DFT results

crystal, symmetry, case, functional, remark, result
LaYV2O6, P-3m1, spins ferromagnetic, DFT (PBE), doubtful: it includes the strain energy of another functional's geometry, formation energy per atom -2.8 eV per atom
Pd2EuSi2, "I4/mmm, no. 139", -, PW91, doubtful, density of states within about 0.2 eV of the Fermi energy 1.000 states/eV per atom; spin polarization near EF 38.35 %
NaBi, P4/mmm, -, vdW-DF2, -, "density of states within about 0.2 eV of the Fermi energy 0.485 states/eV per atom; average band velocity magnitude at EF 8.788 10⁵ m/s; ħω_p (directional average) 6.471 eV; bare in-plane plasma frequency ωp,ab 7.555 eV; c-axis unscreened plasma energy 3.386 eV; orientationally averaged ρλ figure of merit 13.20 10⁻¹⁶ Ω m²"
Ti2SrBaO6, "P4mm, no. 99", "ε = +1.6% along [110], all other strain components zero", DFT (PBEsol), -, average nearest-neighbour interatomic distance 2.092 angstrom; shortest Sr–neighbor distance in the first coordination shell 2.708 angstrom
CsCl-type PdCu, -, (001) plane strained biaxially by +2%, DFT (PBEsol), without LO-TO splitting, top zone-centre optical mode 223 cm^-1
InGa2N3, P3m1, +2.25% shear strain between [11-20] and [0001], HSE06@PBE, -, calculated band-gap energy 1.4 eV
TaAlLiP3, "Ama2, no. 40", [001]–[010] shear strain: +3%, DFT (LDA), -, density of states within about 0.4 eV of the Fermi energy 0.302 states/eV per atom
MoWN2, "P-6m2, no. 187", -, PET-OMAD-S (machine-learned potential), -, V/N 10 Å^3/atom